DFT results

According to r²SCAN, a Zn atom (bonded to 4 O; 3.69 Å from the defect) at an O vacancy (charge +2; the missing O was bonded to 2 In, 1 Ga and 1 Zn; nearest metals In at 2.4 Å, In at 2.5 Å, Zn at 2.5 Å, Ga at 2.9 Å and Ga at 3.4 Å) in a-InGaZnO4 cooled at a rate of 3 × 10¹² K/s (remark: not checked against measurements; a learned potential made the glass; without the cell's charged background, about 0.2 eV higher per unit of positive charge; with the core hole its sign may differ) has a Zn 1s binding energy shift without final-state effects, relative to the Zn average in the defect-free film of 0.25 eV and a Zn 1s binding energy shift in the initial-state approximation, relative to the same atom without the defect of 0.35 eV.

According to r²SCAN, a Zn atom (bonded to 4 O; 3.85 Å from the defect) at interstitial H (charge -1; as H on metal; nearest metals Ga at 1.6 Å, In at 2.2 Å, Zn at 2.5 Å, In at 3.4 Å and Ga at 3.5 Å) in amorphous In-Ga-Zn oxide (In:Ga:Zn = 1:1:4) (remark: not checked against measurements; a learned potential made the glass; usually not the lowest form at this charge; includes a lasting rearrangement of the glass; without the cell's charged background, about 0.2 eV higher per unit of positive charge; with the core hole its sign may differ) has a Zn 1s binding energy shift without final-state effects, relative to the Zn average in the defect-free film of -0.02 eV and a Zn 1s binding energy shift in the initial-state approximation, relative to the same atom without the defect of -0.03 eV.

According to r²SCAN, a Zn atom (bonded to 4 O; to 5 O without the defect; 3.48 Å from the defect) at an O vacancy (charge 0; the missing O was bonded to 2 In and 2 Zn; nearest metals Zn at 1.7 Å, In at 1.8 Å, In at 2.1 Å, Zn at 2.9 Å and Zn at 3.5 Å) in a-In-Zn-O (cation ratio In:Zn = 1:2) (remark: not checked against measurements; a learned potential made the glass; it may ionize in a larger cell; with the core hole its sign may differ) has a Zn 1s binding energy shift without final-state effects, relative to the Zn average in the defect-free film of 0.00 eV and a Zn 1s binding energy shift in the initial-state approximation, relative to the same atom without the defect of 0.01 eV.

At the r²SCAN level, a Zn atom (bonded to 3 O; to 4 O without the defect; 2.92 Å from the defect) at an O vacancy (charge +2; the missing O was bonded to 1 Ga and 3 Zn; nearest metals Ga at 2.1 Å, Zn at 2.4 Å, Zn at 2.4 Å, Zn at 2.6 Å and Zn at 2.9 Å) in amorphous In-Ga-Zn-O (In:Ga:Zn = 1:3:6) (remark: not checked against measurements; a learned potential made the glass; includes a lasting rearrangement of the glass; without the cell's charged background, about 0.2 eV higher per unit of positive charge; with the core hole its sign may differ) shows a Zn 1s binding energy shift without final-state effects, relative to the Zn average in the defect-free film of 0.71 eV and a Zn 1s binding energy shift in the initial-state approximation, relative to the same atom without the defect of 0.58 eV.

According to r²SCAN, a Zn atom (neighbours O at 1.93, 1.94, 1.97 and 2.07 Å; nearest metal Zn at 2.87 Å; 2.25 Å from the defect) at interstitial H (charge +1; as a hydroxyl; nearest metals Zn at 2.2 Å, Zn at 2.5 Å, Zn at 2.5 Å, In at 2.7 Å and Zn at 3.1 Å) in amorphous In-Ga-Zn-O (In:Ga:Zn = 1:1:2) (remark: not checked against measurements; a learned potential made the glass; without the cell's charged background, about 0.2 eV higher per unit of positive charge; with the core hole its sign may differ) has a Zn 1s binding energy shift without final-state effects, relative to the Zn average in the defect-free film of -0.13 eV and a Zn 1s binding energy shift in the initial-state approximation, relative to the same atom without the defect of 0.41 eV.

According to r²SCAN, a Zn atom (bonded to 4 O; 3.80 Å from the defect) at interstitial H (charge -1; as a hydroxyl; nearest metals In at 2.5 Å, In at 2.6 Å, In at 2.8 Å, In at 2.8 Å and Zn at 3.4 Å) in amorphous In-Ga-Zn-O (In:Ga:Zn = 10:1:1) (remark: not checked against measurements; a learned potential made the glass; it may ionize in a larger cell; metals trap two of the electrons, and in HSE06 such forms are almost never as stable as charge +1; without the cell's charged background, about 0.2 eV higher per unit of positive charge; with the core hole its sign may differ) has a Zn 1s binding energy shift without final-state effects, relative to the Zn average in the defect-free film of -0.41 eV and a Zn 1s binding energy shift in the initial-state approximation, relative to the same atom without the defect of -0.13 eV.

According to r²SCAN, a Zn atom (bonded to 4 O; 3.51 Å from the defect) at an O vacancy holding one H (charge -1; as H on metal; the missing O was bonded to 2 Ga and 1 Zn; nearest metals Zn at 1.6 Å, Ga at 1.8 Å, Zn at 3.0 Å, Ga at 3.2 Å and Zn at 3.3 Å) in amorphous Ga-Zn oxide (Ga:Zn = 1:2) (remark: not checked against measurements; a learned potential made the glass; metals trap two of the electrons, and in HSE06 such forms are almost never as stable as charge +1; without the cell's charged background, about 0.2 eV higher per unit of positive charge; with the core hole its sign may differ) has a Zn 1s binding energy shift without final-state effects, relative to the Zn average in the defect-free film of 0.27 eV and a Zn 1s binding energy shift in the initial-state approximation, relative to the same atom without the defect of -0.42 eV.

According to r²SCAN, a Zn atom (bonded to 4 O; 2.63 Å from the defect) at interstitial H (charge -1; as a hydroxyl; nearest metals Zn at 2.4 Å, Zn at 2.4 Å, Zn at 2.6 Å, Zn at 2.6 Å and Zn at 3.3 Å) in amorphous Ga-Zn oxide (Ga:Zn = 1:5) (remark: not checked against measurements; a learned potential made the glass; it may ionize in a larger cell; metals trap two of the electrons, and in HSE06 such forms are almost never as stable as charge +1; includes a lasting rearrangement of the glass; without the cell's charged background, about 0.2 eV higher per unit of positive charge; with the core hole its sign may differ) has a Zn 1s binding energy shift without final-state effects, relative to the Zn average in the defect-free film of -0.01 eV and a Zn 1s binding energy shift in the initial-state approximation, relative to the same atom without the defect of 0.10 eV.

At the r²SCAN level, a Zn atom (bonded to 5 O; 3.44 Å from the defect) at interstitial H (charge +1; as a hydroxyl; nearest metals Zn at 2.5 Å, Zn at 2.5 Å, Zn at 2.6 Å, Zn at 2.6 Å and Zn at 2.6 Å) in a-In-Zn-O (cation ratio In:Zn = 1:3) (remark: not checked against measurements; a learned potential made the glass; includes a lasting rearrangement of the glass; without the cell's charged background, about 0.2 eV higher per unit of positive charge; with the core hole its sign may differ) shows a Zn 1s binding energy shift without final-state effects, relative to the Zn average in the defect-free film of -0.36 eV and a Zn 1s binding energy shift in the initial-state approximation, relative to the same atom without the defect of 0.10 eV.

According to r²SCAN, a Zn atom (bonded to 4 O; 3.85 Å from the defect) at interstitial H (charge -1; as a hydroxyl; nearest metals In at 2.5 Å, In at 2.6 Å, In at 2.6 Å, In at 2.7 Å and Zn at 3.4 Å) in amorphous In-Ga-Zn-O (In:Ga:Zn = 5:1:3) (remark: not checked against measurements; a learned potential made the glass; it may ionize in a larger cell; metals trap two of the electrons, and in HSE06 such forms are almost never as stable as charge +1; includes a lasting rearrangement of the glass; without the cell's charged background, about 0.2 eV higher per unit of positive charge; with the core hole its sign may differ) has a Zn 1s binding energy shift without final-state effects, relative to the Zn average in the defect-free film of 0.03 eV and a Zn 1s binding energy shift in the initial-state approximation, relative to the same atom without the defect of 0.01 eV.

At the r²SCAN level, a Zn atom (bonded to 5 O; 3.81 Å from the defect) at an O vacancy holding one H (charge +1; as H on metal; the missing O was bonded to 3 In and 1 Zn; nearest metals Zn at 1.9 Å, In at 2.2 Å, In at 2.6 Å, In at 2.7 Å and Zn at 2.7 Å) in a-In-Zn-O (cation ratio In:Zn = 1:1) (remark: not checked against measurements; a learned potential made the glass; without the cell's charged background, about 0.2 eV higher per unit of positive charge; with the core hole its sign may differ) shows a Zn 1s binding energy shift without final-state effects, relative to the Zn average in the defect-free film of 0.18 eV and a Zn 1s binding energy shift in the initial-state approximation, relative to the same atom without the defect of 0.16 eV.

According to r²SCAN, a Zn atom (bonded to 4 O; to 5 O without the defect; 2.48 Å from the defect) at interstitial H (charge -1; as H on metal; nearest metals Ga at 1.6 Å, Ga at 2.4 Å, Zn at 2.5 Å, Zn at 3.0 Å and In at 3.5 Å) in amorphous In-Ga-Zn-O (In:Ga:Zn = 2:2:1) (remark: not checked against measurements; a learned potential made the glass; usually not the lowest form at this charge; includes a lasting rearrangement of the glass; without the cell's charged background, about 0.2 eV higher per unit of positive charge; with the core hole its sign may differ) has a Zn 1s binding energy shift without final-state effects, relative to the Zn average in the defect-free film of 0.12 eV and a Zn 1s binding energy shift in the initial-state approximation, relative to the same atom without the defect of -0.24 eV.

At the r²SCAN level, a Zn atom (bonded to 4 O; 3.49 Å from the defect) at an O vacancy holding two H (charge +2; as one H on metal and a hydroxyl; the missing O was bonded to 1 In and 3 Zn; nearest metals Zn at 1.9 Å, Zn at 2.2 Å, In at 2.3 Å, Zn at 2.8 Å and Zn at 3.1 Å) in amorphous In-Zn oxide (In:Zn = 1:5) (remark: not checked against measurements; a learned potential made the glass; without the cell's charged background, about 0.2 eV higher per unit of positive charge; with the core hole its sign may differ) shows a Zn 1s binding energy shift without final-state effects, relative to the Zn average in the defect-free film of -0.18 eV and a Zn 1s binding energy shift in the initial-state approximation, relative to the same atom without the defect of 0.10 eV.

At the r²SCAN level, a Zn atom (bonded to 5 O; 3.65 Å from the defect) at interstitial H (charge -1; as a hydroxyl; nearest metals Zn at 2.3 Å, Ga at 2.3 Å, Zn at 2.6 Å, Zn at 2.7 Å and In at 2.7 Å) in amorphous In-Ga-Zn-O (In:Ga:Zn = 4:2:3) (remark: not checked against measurements; a learned potential made the glass; metals trap two of the electrons, and in HSE06 such forms are almost never as stable as charge +1; without the cell's charged background, about 0.2 eV higher per unit of positive charge; with the core hole its sign may differ) shows a Zn 1s binding energy shift without final-state effects, relative to the Zn average in the defect-free film of -0.22 eV and a Zn 1s binding energy shift in the initial-state approximation, relative to the same atom without the defect of -0.15 eV.

At the r²SCAN level, a Zn atom (bonded to 4 O; 3.77 Å from the defect) at an O vacancy (charge 0; the missing O was bonded to 1 In and 3 Ga; nearest metals In at 1.8 Å, Ga at 2.0 Å, Ga at 2.3 Å, Ga at 2.3 Å and Zn at 3.5 Å) in amorphous In-Ga-Zn-O (In:Ga:Zn = 2:3:1) (remark: not checked against measurements; a learned potential made the glass; with the core hole its sign may differ) shows a Zn 1s binding energy shift without final-state effects, relative to the Zn average in the defect-free film of 0.52 eV and a Zn 1s binding energy shift in the initial-state approximation, relative to the same atom without the defect of 0.13 eV.

According to r²SCAN, a Zn atom (bonded to 5 O; 3.51 Å from the defect) at interstitial H (charge -1; as H on metal; nearest metals In at 1.9 Å, Zn at 1.9 Å, Zn at 3.0 Å, In at 3.1 Å and In at 3.3 Å) in amorphous In-Ga-Zn oxide (In:Ga:Zn = 5:1:6) (remark: not checked against measurements; a learned potential made the glass; usually not the lowest form at this charge; without the cell's charged background, about 0.2 eV higher per unit of positive charge; with the core hole its sign may differ) has a Zn 1s binding energy shift without final-state effects, relative to the Zn average in the defect-free film of 0.14 eV and a Zn 1s binding energy shift in the initial-state approximation, relative to the same atom without the defect of 0.04 eV.

According to r²SCAN, a Zn atom (bonded to 3 O; to 4 O without the defect; 2.59 Å from the defect) at an O vacancy holding two H (charge 0; as two H on metals; the missing O was bonded to 2 In and 2 Zn; nearest metals In at 2.2 Å, In at 2.2 Å, Zn at 2.6 Å, Zn at 3.1 Å and In at 3.7 Å) in amorphous In-Ga-Zn-O (In:Ga:Zn = 2:1:2) (remark: not checked against measurements; a learned potential made the glass; with the core hole its sign may differ) has a Zn 1s binding energy shift without final-state effects, relative to the Zn average in the defect-free film of 0.75 eV and a Zn 1s binding energy shift in the initial-state approximation, relative to the same atom without the defect of 0.70 eV.

According to r²SCAN, a Zn atom (bonded to 4 O; 2.61 Å from the defect) at an O vacancy holding two H (charge +2; as one H on metal and a hydroxyl; the missing O was bonded to 2 In and 1 Ga; nearest metals Ga at 1.8 Å, In at 2.2 Å, In at 2.4 Å, Ga at 3.4 Å and Zn at 3.5 Å) in amorphous In-Ga-Zn-O (In:Ga:Zn = 3:1:2) (remark: not checked against measurements; a learned potential made the glass; without the cell's charged background, about 0.2 eV higher per unit of positive charge; with the core hole its sign may differ) has a Zn 1s binding energy shift without final-state effects, relative to the Zn average in the defect-free film of -0.09 eV and a Zn 1s binding energy shift in the initial-state approximation, relative to the same atom without the defect of 0.24 eV.

According to r²SCAN, a Zn atom (bonded to 4 O; 3.74 Å from the defect) at an O vacancy holding two H (charge +2; as one H on metal and a hydroxyl; the missing O was bonded to 1 In, 1 Ga and 1 Zn; nearest metals Ga at 1.8 Å, Zn at 2.1 Å, In at 2.1 Å, Ga at 3.0 Å and Zn at 3.6 Å) in amorphous In-Ga-Zn-O (In:Ga:Zn = 2:1:1) (remark: not checked against measurements; a learned potential made the glass; includes a lasting rearrangement of the glass; without the cell's charged background, about 0.2 eV higher per unit of positive charge; with the core hole its sign may differ) has a Zn 1s binding energy shift without final-state effects, relative to the Zn average in the defect-free film of -0.12 eV and a Zn 1s binding energy shift in the initial-state approximation, relative to the same atom without the defect of 0.05 eV.

According to r²SCAN, a Zn atom (bonded to 4 O; 3.91 Å from the defect) at an O vacancy (charge 0; the missing O was bonded to 1 In, 2 Ga and 1 Zn; nearest metals Ga at 1.5 Å, In at 1.9 Å, Zn at 2.0 Å, Ga at 2.4 Å and In at 3.2 Å) in amorphous In-Ga-Zn oxide (In:Ga:Zn = 2:1:3) (remark: not checked against measurements; a learned potential made the glass; with the core hole its sign may differ) has a Zn 1s binding energy shift without final-state effects, relative to the Zn average in the defect-free film of 0.19 eV and a Zn 1s binding energy shift in the initial-state approximation, relative to the same atom without the defect of -0.13 eV.